Calculated properties

1. ordered Sn0.75Ge0.25S1.25Se0.75, isolated sheet: revPBE (remark: doubtful: it includes the strain energy of another functional's geometry) mixing enthalpy ΔH_mix with respect to Sn4S5Se3 and Ge4S5Se3 in the same 2D structure 9.803 meV/atom